Task: estimate the r2SCAN meta-GGA result for a thin (110)-oriented layer of WRh (slab thickness ca. 8 Å, Miller indices {100} in the underlying cubic lattice, Co substitution at the outermost Rh positions) (remark: doubtful).
Answer: work function Φ 4.26 eV